Compound, Case, Theory, Remark, Formation energy (charge +1) [eV], Formation energy (charge 0) [eV], Formation energy (charge -1) [eV]
O-site N in amorphous Ga-Zn mixed oxide ([Ga]:[Zn] = 1:1), "in place of an O atom that was bonded to Ga at 1.92 and 1.96 Å and Zn at 2.00 and 2.21 Å, Fermi level at the bottom of the conduction band, with 1/2 N2 and 1/2 O2 as references", HSE06 (relaxed in HSE06), "a learned potential made the glass; not checked against measurements, and a related check on crystals missed; one site in one model", 6.81, 4.84, 3.11